Na3AlH6 (P21/c), holes by r2SCAN + spin-orbit coupling → Seebeck coefficient α for a doping density of 1e+18/cm³ at 300 K 602 μV/K, Seebeck coefficient α for a doping density of 1e+19/cm³ at 300 K 404 μV/K, Seebeck coefficient α for a doping density of 1e+20/cm³ at 300 K 213 μV/K, Seebeck coefficient α for a doping density of 1e+21/cm³ at 300 K 68 μV/K
disodium oxalate (P2$_1$/c), valence-band holes by HSE06 + spin-orbit coupling → Seebeck coefficient α for a doping density of 1e+18/cm³ at 300 K 804 μV/K, Seebeck coefficient α for a doping density of 1e+19/cm³ at 300 K 605 μV/K, Seebeck coefficient α for a doping density of 1e+20/cm³ at 300 K 407 μV/K, Seebeck coefficient α for a doping density of 1e+21/cm³ at 300 K 212 μV/K
BaSr$_2$Sb$_2$ (P$\bar{3}$m1), conduction electrons by r2SCAN + spin-orbit coupling → Seebeck coefficient α for a doping density of 1e+18/cm³ at 300 K -535 μV/K, Seebeck coefficient α for a doping density of 1e+19/cm³ at 300 K -338 μV/K, Seebeck coefficient α for a doping density of 1e+20/cm³ at 300 K -158 μV/K, Seebeck coefficient α for a doping density of 1e+21/cm³ at 300 K -54 μV/K
BaBiVO$_5$ (P$\bar{1}$), conduction electrons by r2SCAN + spin-orbit coupling → Seebeck coefficient α for a doping density of 1e+18/cm³ at 300 K -679 μV/K, Seebeck coefficient α for a doping density of 1e+19/cm³ at 300 K -481 μV/K, Seebeck coefficient α for a doping density of 1e+20/cm³ at 300 K -286 μV/K, Seebeck coefficient α for a doping density of 1e+21/cm³ at 300 K -111 μV/K
ordered Mg$_{0.5}$Zn$_{0.5}$Se (Pmn2$_1$), conduction electrons by r2SCAN + spin-orbit coupling → Seebeck coefficient α for a doping density of 1e+18/cm³ at 300 K -275 μV/K, Seebeck coefficient α for a doping density of 1e+19/cm³ at 300 K -108 μV/K, Seebeck coefficient α for a doping density of 1e+20/cm³ at 300 K -28 μV/K
cubic ZrPt$_3$, valence-band holes by r2SCAN + spin-orbit coupling (remark: The undoped crystal's own electrons and holes change the coefficient by 10 μV/K or more up to 10²⁰ per cm³ at 300 K, up to 10²⁰ at 600 K and up to 10²⁰ at 900 K, and the second set's often at heavier doping and lower temperature too. Those values, of which some even have their sign reversed, hang on the overlap, and on giving electrons and holes the same relaxation time. HSE06 gives these bands no gap) → Seebeck coefficient α for a doping density of 1e+18/cm³ at 300 K -12 μV/K, Seebeck coefficient α for a doping density of 1e+19/cm³ at 300 K -12 μV/K, Seebeck coefficient α for a doping density of 1e+20/cm³ at 300 K -8 μV/K, Seebeck coefficient α for a doping density of 1e+21/cm³ at 300 K 2 μV/K
silver(I) telluride (P2$_1$2$_1$2$_1$), conduction electrons by r2SCAN + spin-orbit coupling (remark: The undoped crystal's own electrons and holes change the coefficient by 10 μV/K or more up to 10¹⁹ per cm³ at 300 K, up to 10¹⁹ at 600 K and up to 10²⁰ at 900 K, and the second set's often at heavier doping and lower temperature too. Those values, of which some even have their sign reversed, hang on the overlap, and on giving electrons and holes the same relaxation time. r2SCAN can close a real gap. HSE06 gives these bands no gap) → Seebeck coefficient α for a doping density of 1e+18/cm³ at 300 K 1 μV/K, Seebeck coefficient α for a doping density of 1e+19/cm³ at 300 K -6 μV/K, Seebeck coefficient α for a doping density of 1e+20/cm³ at 300 K -27 μV/K
magnesium trifluoromethanesulfonate (R$\bar{3}$), conduction electrons by HSE06 + spin-orbit coupling → Seebeck coefficient α for a doping density of 1e+18/cm³ at 300 K -506 μV/K, Seebeck coefficient α for a doping density of 1e+19/cm³ at 300 K -310 μV/K, Seebeck coefficient α for a doping density of 1e+20/cm³ at 300 K -131 μV/K, Seebeck coefficient α for a doping density of 1e+21/cm³ at 300 K -31 μV/K